Calculated properties

At the HSE06-D3(BJ)//r2SCAN+rVV10 level, the reaction BH3(g) → BH2* + H* (dissociative adsorption) at the two atoms of one dimer (bare Si and bare Si) on clean Si(001)-2×1, with one As atom in the nearest like top site that isn't bonded to the site (2.36 nm² cell) (remark: not checked against measurements) shows a precursor-state adsorption energy before reaction (negative = bound) of -2.19 eV and a reaction energy relative to the separated reactants of -2.15 eV. According to HSE06-D3(BJ)//r2SCAN+rVV10, the etch step (*N)Si(OH)3 + HF(g) → *NH + SiF(OH)3(g) (HF breaking the last Si-N back bond; once the site has reacted with 2 H2O) on β-Si3N4(0001) surface with 6.0 NH2 and 6.0 NH groups per nm² (1.50 nm² supercell) (remark: not checked against measurements) has an adsorption energy of the unreacted molecule (negative = exothermic) of -0.84 eV, an E_rxn, isolated reactants to isolated products of -0.41 eV, an energy of reaction from the isolated reactants to the adsorbed products, without desorption of -1.70 eV and an E_des of the gaseous product of 1.29 eV. At the RPBE//r2SCAN+rVV10 level, the ligand transfer F* + AlCl(CH3)2 → CH3* + AlFCl(CH3), which hands CH3 to a top Hf atom (originally bonded to 5 F and 3 O) on fluorinated monoclinic HfO2(-111), with 18.3 F per nm² (1.31 nm² cell) (remark: not checked against measurements; the starting site has a lower form; the surface is metastable, as it has a lower form) shows an adsorption energy of the unreacted molecule (negative = exothermic) of 0.01 eV. According to RPBE//r2SCAN+rVV10, the reaction SiH2Cl2(g) → SiHCl2* + H* (dissociative adsorption) at the two atoms of the upper terrace's last dimer (bare Si and bare Si) on rebonded SB steps on clean Si(001)-(2×1) (4.73 nm² supercell) (remark: not checked against measurements; the steps were kept buckled, though a level form with spins is lower in some methods) has a precursor-state adsorption energy before reaction (negative = bound) of 0.24 eV and a reaction energy relative to the separated reactants of -1.60 eV.